{"formula": "Bi5SbS2Te7", "sg": "Cm, #8", "xc": "vdW-DF2", "remark": "doubtful", "me* [m0]": 0.15}
{"formula": "diamond-cubic Ge", "sg": "Fd-3m", "xc": "vdW-DF2", "density of states within about 0.4 eV of the Fermi energy [states/eV per atom]": 0.059}
{"formula": "B1 TiC", "case": "Re incorporated on the Ti sublattice, 1/16 substitution", "xc": "LDA", "density of states within about 0.4 eV of the Fermi energy [states/eV per atom]": 0.274}
{"formula": "(0 1 0)-oriented BaSrCdAs2 surface", "sg": "Cmc2_1, #36", "case": "t_film = 8.7 Å", "xc": "r2SCAN+D4", "electron affinity χ [eV]": 1.7}
{"formula": "(10-10)-oriented MnIr3Al2 surface", "sg": "P-3m1, #164", "case": "t_film = 7.3 Å", "xc": "HSE06", "magnetic moment [μ_B/atom]": 0.7}
{"formula": "akimotoite (MgSiO3)", "sg": "R-3", "case": "Hf substituting for Mg, 1 in 14", "xc": "LMBJ", "net μ_spin per cell [μB]": 2}
{"formula": "(11-20)-oriented LaIrAs2 surface", "sg": "R-3m, #166", "case": "t_film = 8.1 Å", "xc": "HSE06", "remark": "doubtful: it includes the strain energy of another functional's geometry", "specific surface energy [J m-2]": 1.2}
{"formula": "V7Al", "sg": "R-3m, #166", "case": "Tl incorporated on the Al sublattice, 1/4 substitution", "xc": "SevenNet-l3i5 (machine-learned potential)", "ΔE_sub [eV]": 2.2}
{"formula": "CoCu2Al4", "case": "(100)-oriented slab, ~12 Å thick, indexed on the ordered crystal's axes, outermost Al replaced by Mg", "xc": "HSEsol", "WF [eV]": 3.6}
{"formula": "(1 0 0)-oriented ScZr2Ni2 surface", "sg": "P4/mbm, #127", "case": "t_film = 7.3 Å", "xc": "HSE12s", "WF [eV]": 3.8}
{"formula": "(1 1 0)-oriented TiVCrMn surface", "sg": "F-43m, #216", "case": "t_film = 8.2 Å", "xc": "MACE-MPA-0 (machine-learned potential)", "specific surface energy [J m-2]": 2.3}
{"formula": "2H-YCuO2", "sg": "P63/mmc", "case": "Cd substituting for Cu, 1 in 8", "xc": "PBEsol", "net μ_spin per cell [μB]": 0.938, "highest spin moment of any atom [μB]": 0.173}